{"formula": "m-HfO2 (-111) slab in vacuum (P21/c, 6 cation layers)", "case": "bare, doped with 1 N for O and 1 F for O per 44 Å² cell, dopants in the middle layers", "xc": "r2SCAN+rVV10", "remark": "not checked against measurements", "solution energy (taking up HF and NH3 and giving off H2O) [eV per N]": 1.804, "magnitude of the doping-induced change in the vacuum-level step [eV]": 0.13}